Calculated properties

a mean-field microkinetic model on rev-vdW-DF2 (worse than guessing on published processes) gives thermal ALD of Ru on Ru(0001) from Ru(cymene)(tmm), then O2, then H2 (doses: 10 Pa for 2 s then 100 Pa for 10 s then 100 Pa for 10 s, with 5 s purges, cymene: p-cymene, tmm: trimethylenemethane) (remark: this model missed its lab check; the model has no sink for the precursor's carbon, so any that stays limits growth; no growth of Ru, with solid RuO2 favoured; that may be false, as this functional puts deposition too far uphill) a net Ru growth per cycle (100 °C) of 0.00 atoms/nm².
a mean-field microkinetic model on r2SCAN+rVV10//rev-vdW-DF2 (worse than guessing on published processes) gives thermal ALD of RuSi on Ru/Si-terminated CsCl-type RuSi(110) from RuCp2, then SiH3CH3 (doses: 10 Pa for 2 s then 100 Pa for 10 s, with 5 s purges) (remark: this model missed its lab check; growth from the precursor alone may be false; the model has no sink for the precursor's carbon, so any that stays limits growth; no growth of RuSi, with solid C favoured; that may be false, as this functional puts deposition too far uphill; not yet steady) a net Ru growth per cycle (200 °C) of 0.00 atoms/nm² and a net Si growth per cycle (200 °C) of 0.00 atoms/nm².